Q: What does DFT (PBEsol) give for monoclinic ordered Ge₀.₃₁₂₅Si₀.₆₈₇₅ (space group Pm)?
A: The CBM effective mass is 0.27 m_e.